an O vacancy with added NH near the interface of amorphous HfO2 on amorphous In2O3, 2.4 Å into the amorphous In2O3 from interface 1 by r2SCAN meta-GGA (remark: one site in one model; the passivant doesn't stay bonded at the defect; the defect moves or rebonds away from this site; this method missed its lab check) -> bond length O-H (q = +6) 0.980 Å, harmonic O-H stretch wavenumber, charge state +6 3465 cm^-1, O-H stretch wavenumber with anharmonic correction, charge +6 3216 cm^-1, harmonic O–D stretching frequency, charge state +6 2522 cm^-1, anharmonically corrected O-D stretch wavenumber for charge state +6 2391 cm^-1